When Li on Mg's site next to N on O's site in MgO (Fm-3m) (charge +3, spin 1/2, about Cs symmetry, nucleus: Mg with 5 O at 1.95 to 2.14 Å and 1 N at 2.34 Å, 2.34 Å from the atom with the most spin, mean of 2 alike) is calculated with DD-PBE0 on HSE06 geometries (remark: the isotropic part lacks core polarization), the ²⁵Mg isotropic hyperfine coupling constant is 1.84 MHz and the axial component b of the ²⁵Mg hyperfine tensor (A∥ = A_iso + 2b) is 0.17 MHz.